| formula | space group | system | method | result |
|---|---|---|---|---|
| tetragonal Sc$_2$Mg$_2$Co | I4/mmm, tetragonal | (0 0 1) surface | r²SCAN | surface energy 0.83 J m⁻² |
| monoclinic Ni$_{15}$PdSi$_8$O$_{32}$ | C2/m, monoclinic | - | r2SCAN+U | average volume per atom 9.4 A^3/atom |
| monoclinic Mn$_2$RhSe$_4$ | C2/m, monoclinic | - | HSE | theoretical energy gap 0.00 eV |
| Sc2In4O9 | P-3c1 | - | HSE | minimum vertical separation between the two lowest conduction bands near the CBM (HSE06, up to 5 eV) 0.84 eV |
| monoclinic Ca$_8$Mn$_8$HfSi$_7$O$_{32}$ | Cm, monoclinic | - | HSE | theoretical density 3.75 g/cm³; formation energy with respect to competing phases 30 meV/atom |
| monoclinic In$_{15}$AlTe$_8$Se$_{16}$ | Cm, monoclinic | - | HSEsol | average volume per atom 33.7 A^3/atom |
| tetragonal Tc$_2$Ge | I4/mmm, tetragonal | (1 0 3) surface | r²SCAN | vacuum work function 4.79 eV |
| monoclinic ZrMo$_2$O$_8$ | C2/c, monoclinic | - | HSE | minimum vertical separation between the two lowest conduction bands near the CBM (HSE06, up to 5 eV) 0.27 eV |
| monoclinic ZnInAlS$_4$ | P2$_1$/m, monoclinic | - | r2SCAN+rVV10 | average volume per atom 21.3 A^3/atom |
| triclinic La$_2$B$_4$O$_9$ | P$\bar{1}$, triclinic | - | HSE | net spin moment 0.00 μ_B/atom |
| orthorhombic Eu$_3$Au | Pnma, orthorhombic | - | r²SCAN | net spin moment 5.69 μ_B/atom |
| layered perovskite Sr$_2$TiO$_4$ | - | - | HSE | net spin moment 0.00 μ_B/atom |
| orthorhombic SrPd$_5$Sn$_3$ | Pnma, orthorhombic | - | GGA-PBEsol | modulus of rigidity 24 GPa; E-modulus 67 GPa |
| orthorhombic Ti$_4$InN$_2$ | Cmcm, orthorhombic | (1 3 0) surface | r²SCAN | surface energy 1.59 J m⁻² |
| orthorhombic RbSn$_3$As$_3$ | Pnma, orthorhombic | - | an optimally tuned hybrid (PBE-based, with a spin-orbit correction) | theoretical difference between the minimum direct gap and the fundamental gap with the optimally tuned hybrid functional 0.18 eV |
| rhombohedral Lu$_2$MgNi$_9$ | R3m, rhombohedral | - | r²SCAN | maximum local moment m$_{max}$ 0.40 Bohr magnetons; saturation magnetization 0.20 T; absolute spin polarisation at the Fermi level 49 %; E(lowest non-FM order) − E(FM) 6 meV per magnetic atom |
| tetragonal Mg$_5$Ag$_3$ | P4/mmm, tetragonal | - | r²SCAN | formation energy per atom -0.16 eV per atom |
| orthorhombic La$_2$ZnO$_4$ | Cmce, orthorhombic | (0 0 1) surface | r²SCAN | surface energy 0.99 J m⁻² |
| hexagonal LaGaBi$_2$ | P6/mmm, hexagonal | (30$\bar{3}$1) surface | r²SCAN | non-dissociative CO$_2$ adsorption energy with the r2SCAN functional -1.51 eV |
| Pd21Pb2P6 | Fm-3m | - | r²SCAN | K$_0$ 166 GPa |
| monoclinic Cu$_2$ZnGeTe$_2$S$_2$ | C2, monoclinic | - | r2SCAN+rVV10 | theoretical energy gap 0.25 eV |
| Zr8N5 | C2/m | neutral N vacancy, N-rich | r²SCAN | E$_{form}$ 3.38 eV |
| orthorhombic ScZr$_2$Bi | Cmcm, orthorhombic | - | r²SCAN | formation energy per atom -0.46 eV per atom |
| orthorhombic BaInSb | Pnma, orthorhombic | - | r2SCAN+rVV10 | net spin moment 0.00 μ_B/atom |